First-principles data

## orthorhombic BaGdAuSe₃ (space group Cmcm), neutral gold vacancy defect, supercell size: 36 atoms, reference: pure elements
PET-OMat-S (machine-learned potential) results
formation energy: 0.15 eV

## Ag2ZnSnS4 (space group I-42m)
GGA-PBEsol results
Voigt–Reuss–Hill shear modulus: 18.72 GPa
Hill Young's modulus E_H: 51.31 GPa
second-order elastic constant C11: 77.15 GPa
second-order elastic constant C12: 57.86 GPa
second-order elastic constant C13: 59.54 GPa
second-order elastic constant C33: 89.91 GPa

## tetragonal Cs₂SnCl₄Br₂ (space group I4/mmm)
GGA-PBEsol results
heat of formation: -1.54 eV per atom

## hexagonal KBaSb (space group P6₃/mmc), rubidium substituting for barium, site fraction 1/12
HSE results
remark: doubtful: it includes the strain energy of another functional's geometry
ΔE_sub: 1.90 eV

## tetragonal TaNb₂Al (space group P4/mmm), molybdenum substituting for tantalum, site fraction 1/8
r²SCAN results
ΔE_sub: 0.04 eV

## orthorhombic ZrCu₆Ga₆ (space group Immm), manganese substituting for copper (site 1 of 2), x_Mn = 16.7%
TPSS results
mean density of states in a window of roughly ±0.4 eV centred on E_F: 0.404 states/eV per atom
electron spin polarization in an energy window around E_F: -21.92 %
total spin moment m_s of the cell: 3.179 μB
largest on-site spin moment: 2.975 μB

## K3CaHP2O8 (space group C2/m), neutral Ca vacancy, 60-atom cell
r2SCAN+rVV10 results
calculated largest energy gap near the Fermi level: 5.731 eV
calculated energy gap between occupied and unoccupied states: 0.000 eV

## tetragonal WAlGe (space group I4mm)
r²SCAN results
mean density of states in a window of roughly ±0.4 eV centred on E_F: 0.419 states/eV per atom
ΔE_mix vs. I4/mmm WGe₂ and I4/mmm WAl₂: -97.32 meV per atom

## CaLa2Ru (space group C2/m)
GGA-PBEsol results
mean density of states in a window of roughly ±0.2 eV centred on E_F: 0.756 states/eV per atom
Voigt–Reuss–Hill shear modulus: 14.20 GPa
Hill Young's modulus E_H: 36.76 GPa
Poisson's ratio from the Hill-averaged bulk and shear moduli: 0.294
isotropic aggregate V_P: 2.906 km s⁻¹
v_t (polycrystal): 1.570 km s⁻¹

## monoclinic Na₃LiRu₄O₈ (space group C2/m)
r²SCAN results
volume per atom: 9.6 Å^3/atom

## trigonal Ru₃Co₂Ni (space group P3m1)
GGA-PBEsol results
second-order elastic constant C13: 153.4 GPa
second-order elastic constant C33: 495.7 GPa
second-order elastic constant C44: 119.8 GPa
largest on-site spin moment: 1.745 μB
Poisson's ratio from the Hill-averaged bulk and shear moduli: 0.277
isotropic aggregate V_P: 6.534 km s⁻¹

## orthorhombic NbMoSi (space group Pnma), (001)-oriented surface, 4.0-Å-thick slab
GGA-PBEsol results
vacuum work function: 4.46 eV